Calculated properties

Crystal, Symmetry, System, Method, Calculated largest E_g near the Fermi energy [eV], Calculated HOMO-LUMO gap [eV]
CuAlSSe, Cc, "Al-site Zn, 1 out of 10", DFT (LDA), 1.235, 0.000
MnGeCl₄, C2/m, -, rVV10, 1.820, 1.820